{"formula": "Ru(EtCp)2 adsorbed on a free monolayer of h-BN", "case": "coverage 0.74 per nm², intact", "xc": "r2SCAN+rVV10", "minimum non-bonding separation of adsorbate H from surface B [Å]": 2.55, "largest Ru-C bond length change, adsorbed minus free molecule [Å]": -0.010}